Simulation summary

With r²SCAN, we obtain for LaIr2Al2 intermetallic (P4/nmm, #129) an unscreened intraband plasma energy of 3.82 eV, a smallest principal Drude plasma energy ħω_p of 3.33 eV, a lowest volume plasmon energy Ep of 15.69 eV, a solar energy absorption of an opaque layer of 44 %, a luminous transmittance T_lum for a 10 nm thin film of 20 % and a spectral width of the indefinite-permittivity range of 0.00 eV.